r2SCAN gives Ca₇Sr [P6̄m2] an alloy formation energy referenced to the P63/mmc phases of strontium and calcium of 9.135 meV/atom.

LDA gives the (101) surface of CuAl2-type Ta2Ni [I4/mcm] (5.6 Å film) a mean density of states in a window of roughly ±0.2 eV centred on EF of 1.065 states/eV per atom.

PBEsol gives a slab model of the (010) surface of Ge₂Pt (≈12-Å-thick layer) a work function φ of 4.62 eV.

LDA gives 1T-CrTe₂ a mean density of states in a window of roughly ±0.2 eV centred on EF of 0.515 states/eV per atom, a mean Fermi velocity ⟨vF⟩ of 5.097 10⁵ m/s, a spin polarisation near the Fermi level of 49.22 % and a largest atomic spin magnetic moment of 2.852 μ_B.

r2SCAN gives Ga3Al2InSb6 [Cm] (remark: doubtful: the cell and its end members may not have kept one structure) an energy relative to the composition-weighted average of GaAlSb₂ and GaInSb₂ in their Cm forms of 4.698 meV/atom.

r2SCAN predicts that a neutral vacancy on the ruthenium sublattice in L21 AlNbRu₂ (32-atom host supercell) has a mean radial displacement of the defect's first coordination shell (positive outward) of -0.059 Å and a largest host-atom relaxation distance of 0.087 Å.

MEAM (force field) predicts that Cu₅Pt [Cmmm] has a lowest optical phonon frequency at Γ (imaginary shown as negative) of 102.1 cm^-1.

PBEsol predicts that a neutral Si vacancy (next to 3 Ge, 2 Si, 1 Ta and 4 W) in Ta2W3Ge5Si5 [Cm] (45-atom cell) has a mean density of states in a window of roughly ±0.4 eV centred on EF of 0.274 states/eV per atom.

r2SCAN gives SrCoO2 [P3121] a mean density of states in a window of roughly ±0.4 eV centred on EF of 0.311 states/eV per atom, a spin polarisation near the Fermi level of -99.35 % and a largest atomic spin magnetic moment of 2.279 μ_B.

PBEsol gives CaCu₃O₅Sr [Imm2] a heat of formation of -1.54 eV atom⁻¹.

PBEsol gives a (100)-oriented surface of O₄SiTi [Cmmm] (6.2 Å thick) an electron affinity (EA) of 4.64 eV.

PBE predicts that a (100)-oriented surface of AsPTa₂ [Imm2] (5.1 Å thick) has a mean density of states in a window of roughly ±0.2 eV centred on EF of 0.639 states/eV per atom.

PW91 predicts that a (112̄0)-oriented surface of hexagonal diamond Si [P6₃/mmc] (film thickness: 5.7 Å, termination: H) has an electron affinity (EA) of 3.07 eV.

LDA gives the (111) surface of Cs2SeBr6 [Fm-3m] (6.2 Å film) (remark: doubtful: it includes the strain energy of another functional's geometry) an E_surf of 0.12 J m-2.

PBE+D3(BJ) predicts that Ge₂P₂Te [P3̄m1] has a mean density of states in a window of roughly ±0.2 eV centred on EF of 0.427 states/eV per atom.

PET-MAD-S 1.6 (machine-learned potential) predicts that a (112̄0)-oriented surface of Cd₂SeTe [P3m1] (6.8 Å thick) has an E_surf of 0.29 J m-2.